Calculated properties

* oxygen vacancy near the a-SiO2/a-InGaZnO4 interface, interface 2, depth 5.3 Å into a-InGaZnO4, CN(In) = 2, CN(Zn) = 2: r²SCAN (remark: one site in one model; one charge is only metastable; the glass itself may hold the carrier; not converged with the cell's size; a lower structure may be missing; the same calculation in HSE06 missed its lab check) (+2/0) charge transition level above the VBM of amorphous InGaZnO4 2.19 eV
* an O vacancy near the interface of amorphous Al2O3 on amorphous InGaZnO4, 1.4 Å into the amorphous Al2O3 from interface 2, at a site bonded to 3 Al: r²SCAN (remark: one site in one model; one charge is only metastable; the same calculation in HSE06 missed its lab check) (+1/0) charge transition level above the VBM of amorphous InGaZnO4 1.73 eV